Calculated properties

Formula  Case  Method  Remark  Alloy formation energy referenced to the corresponding RhAsI and IrAsI sheets [meV atom⁻¹]
Ir3RhAs4I4  2D sheet  DFT-PBE  doubtful: the cell and its end members may not have kept one structure  -8.423